DFT results

Task: estimate the GGA-PBEsol result for NaLiTeSe in P3m1 (4 + 4 superlattice).
Answer: D_calc 3.942 g/cc, ⟨dNN⟩ 2.807 angstrom, lattice constant a 4.591 angstrom, lattice parameter c 21.83 angstrom, mean nearest-neighbour (NN) distance of tellurium for a coordination number of 7 2.994 angstrom and mean nearest-neighbour (NN) distance of selenium for a coordination number of 7 2.879 angstrom

Task: estimate the GGA-PBEsol result for SnTiO₄ in Cmmm, #65 (superlattice with 3/3 periodicity).
Answer: D_calc 5.651 g/cc, ⟨dNN⟩ 1.975 angstrom, lattice constant a 6.614 angstrom, b-axis length 6.620 angstrom, lattice parameter c 9.285 angstrom and mean nearest-neighbour (NN) distance of titanium for a coordination number of 6 1.969 angstrom

Q: What does GGA-PBEsol give for ordered ZnSe₀.₅S₀.₅ in P3m1, #156 (superlattice with 2/2 periodicity)?
A: The D_calc is 4.834 g/cc, the ⟨dNN⟩ is 2.359 angstrom, the lattice constant a is 3.882 angstrom, the lattice parameter c is 12.72 angstrom, the mean nearest-neighbour (NN) distance of sulfur for a coordination number of 4 is 2.346 angstrom and the mean nearest-neighbour (NN) distance of selenium for a coordination number of 4 is 2.416 angstrom.

Q: What does GGA-PBE give for Ba₂F₂IBr in P2₁/m, #11 (superlattice with 2/2 periodicity)?
A: The D_calc is 5.101 g/cc, the ⟨dNN⟩ is 2.943 angstrom, the lattice constant a is 7.992 angstrom, the b-axis length is 4.592 angstrom, the lattice parameter c is 9.216 angstrom and the ∠(a, c) of the conventional cell is 90.45 °.

Task: estimate the GGA-PBEsol result for InGa3As2P2 in Pm (2 + 2 superlattice).
Answer: D_calc 4.916 g/cc, ⟨dNN⟩ 2.400 angstrom, lattice constant a 5.657 angstrom, b-axis length 3.999 angstrom, lattice parameter c 8.000 angstrom and ∠(a, c) of the conventional cell 90.08 °

Task: estimate the r²SCAN result for ordered Cd₀.₅Hg₀.₅S in Pmc2₁, #26 (superlattice with 1/1 periodicity).
Answer: D_calc 6.062 g/cc, ⟨dNN⟩ 2.552 angstrom, lattice constant a 4.188 angstrom, b-axis length 7.235 angstrom, lattice parameter c 6.819 angstrom and mean nearest-neighbour (NN) distance of cadmium for a coordination number of 4 2.548 angstrom

Q: What does GGA-PBE give for Zn₂C₂Co₃Ni₃ in R3̄m, #166 (superlattice with 2/2 periodicity)?
A: The D_calc is 7.992 g/cc, the ⟨dNN⟩ is 2.017 angstrom, the lattice constant a is 5.309 angstrom, the lattice parameter c is 25.92 angstrom, the mean nearest-neighbour (NN) distance of nickel for a coordination number of 2 is 1.884 angstrom and the mean nearest-neighbour (NN) distance of cobalt for a coordination number of 2 is 1.866 angstrom.

Q: What does GGA-PBEsol give for InScN2 in P3m1?
A: The D_calc is 5.304 g/cc, the ⟨dNN⟩ is 2.107 angstrom, the lattice constant a is 3.529 angstrom, the lattice parameter c is 5.450 angstrom and the mean nearest-neighbour (NN) distance of scandium for a coordination number of 4 is 2.099 angstrom.

Task: estimate the GGA-PBE result for TiZnCSe in Pmm2, #25.
Answer: D_calc 4.794 g/cc, ⟨dNN⟩ 2.134 angstrom, lattice constant a 3.534 angstrom, b-axis length 3.682 angstrom, lattice parameter c 5.436 angstrom and mean nearest-neighbour (NN) distance of zinc for a coordination number of 2 2.042 angstrom

Q: What does GGA-PBE give for BaSrZrSnO6 in Pmm2 (2 + 2 superlattice)?
A: The D_calc is 6.053 g/cc, the ⟨dNN⟩ is 2.243 angstrom, the lattice constant a is 4.197 angstrom, the b-axis length is 5.897 angstrom, the lattice parameter c is 11.77 angstrom and the mean nearest-neighbour (NN) distance of barium for a coordination number of 12 is 2.973 angstrom.

Task: estimate the GGA-PBEsol result for ZnMgCd₂O₄ in P4̄m2, #115 (superlattice with 2/2 periodicity).
Answer: D_calc 5.689 g/cc, ⟨dNN⟩ 2.033 angstrom, lattice constant a 3.367 angstrom, lattice parameter c 19.49 angstrom, mean nearest-neighbour (NN) distance of zinc for a coordination number of 4 1.982 angstrom and mean nearest-neighbour (NN) distance of magnesium for a coordination number of 4 1.986 angstrom

Q: What does GGA-PBEsol give for CuLiF₂ in P6₃/mmc, #194?
A: The D_calc is 4.882 g/cc, the ⟨dNN⟩ is 2.046 angstrom, the lattice constant a is 2.799 angstrom, the lattice parameter c is 10.88 angstrom and the mean nearest-neighbour (NN) distance of copper for a coordination number of 6 is 2.266 angstrom.

Q: What does GGA-PBEsol give for IrCo in P3̄m1, #164 (superlattice with 2/2 periodicity)?
A: The D_calc is 16.68 g/cc, the ⟨dNN⟩ is 2.489 angstrom, the lattice constant a is 2.647 angstrom, the lattice parameter c is 8.243 angstrom, the mean nearest-neighbour (NN) distance of cobalt for a coordination number of 12 is 2.568 angstrom and the mean nearest-neighbour (NN) distance of iridium for a coordination number of 12 is 2.646 angstrom.

Q: What does PBE+D3(BJ) give for SnTaSe₂S₂ in Pm, #6 (superlattice with 1/1 periodicity)?
A: The D_calc is 6.242 g/cc, the ⟨dNN⟩ is 2.532 angstrom, the lattice constant a is 5.815 angstrom, the b-axis length is 3.588 angstrom, the lattice parameter c is 6.654 angstrom and the ∠(a, c) of the conventional cell is 91.25 °.

Task: estimate the GGA-PBEsol result for RhPd in P3̄m1, #164 (superlattice with 3/3 periodicity).
Answer: D_calc 12.42 g/cc, ⟨dNN⟩ 2.673 angstrom, lattice constant a 2.704 angstrom, lattice parameter c 13.26 angstrom, mean nearest-neighbour (NN) distance of palladium for a coordination number of 12 2.725 angstrom and mean nearest-neighbour (NN) distance of rhodium for a coordination number of 12 2.686 angstrom

Task: estimate the GGA-PBEsol result for GaAlNAs in Pmm2, #25.
Answer: D_calc 4.806 g/cc, ⟨dNN⟩ 2.091 angstrom, lattice constant a 3.489 angstrom, b-axis length 3.629 angstrom, lattice parameter c 5.066 angstrom and mean nearest-neighbour (NN) distance of aluminum for a coordination number of 2 1.957 angstrom

Task: estimate the GGA-PBE result for InTlCs₂Cl₆ in Fm3̄m, #225 (superlattice with 1/1 periodicity).
Answer: D_calc 3.713 g/cc, ⟨dNN⟩ 2.894 angstrom, lattice constant a 11.26 angstrom, mean nearest-neighbour (NN) distance of thallium for a coordination number of 6 3.074 angstrom and mean nearest-neighbour (NN) distance of indium for a coordination number of 6 2.555 angstrom

Task: estimate the GGA-PBEsol result for ZrHfCN in C2/m, #12 (superlattice with 1/1 periodicity).
Answer: D_calc 10.19 g/cc, ⟨dNN⟩ 2.280 angstrom, lattice constant a 10.75 angstrom, b-axis length 3.241 angstrom, lattice parameter c 5.618 angstrom and ∠(a, c) of the conventional cell 100.0 °

Q: What does GGA-PBEsol give for NiFeB₂ in Pmc2₁, #26 (superlattice with 1/1 periodicity)?
A: The D_calc is 7.363 g/cc, the ⟨dNN⟩ is 1.950 angstrom, the lattice constant a is 3.039 angstrom, the b-axis length is 3.902 angstrom, the lattice parameter c is 5.179 angstrom and the mean nearest-neighbour (NN) distance of iron for a coordination number of 7 is 2.103 angstrom.

Q: What does GGA-PBEsol give for NbTiGe2 in Pmmm?
A: The D_calc is 7.417 g/cc, the ⟨dNN⟩ is 2.622 angstrom, the lattice constant a is 3.612 angstrom, the b-axis length is 3.800 angstrom, the lattice parameter c is 4.665 angstrom and the mean nearest-neighbour (NN) distance of niobium for a coordination number of 12 is 2.860 angstrom.

Task: estimate the GGA-PBEsol result for ZnCd₃Te₂Se₂ in Pm, #6.
Answer: D_calc 5.773 g/cc, ⟨dNN⟩ 2.586 angstrom, lattice constant a 7.121 angstrom, b-axis length 4.351 angstrom, lattice parameter c 7.574 angstrom and ∠(a, c) of the conventional cell 90.07 °

Task: estimate the GGA-PBEsol result for Ni₂PtPdCo in Pc, #7 (superlattice with 2/2 periodicity).
Answer: D_calc 12.78 g/cc, ⟨dNN⟩ 2.524 angstrom, lattice constant a 10.51 angstrom, b-axis length 5.248 angstrom, lattice parameter c 4.550 angstrom and ∠(a, c) of the conventional cell 98.36 °

Task: estimate the GGA-PBE result for lead zirconate titanate 50/50 (Pb₂ZrTiO₆) in P4mm, #99 (superlattice with 2/2 periodicity).
Answer: D_calc 7.479 g/cc, ⟨dNN⟩ 2.057 angstrom, lattice constant a 3.976 angstrom, lattice parameter c 18.24 angstrom, mean Ti NN distance 1.752 angstrom and mean Zr NN distance 1.924 angstrom

Q: What does PBE+D3(BJ) give for SnSTe in P3m1, #156?
A: The D_calc is 5.824 g/cc, the ⟨dNN⟩ is 2.745 angstrom, the lattice constant a is 3.854 angstrom, the lattice parameter c is 6.171 angstrom and the mean nearest-neighbour (NN) distance of tellurium for a coordination number of 3 is 2.921 angstrom.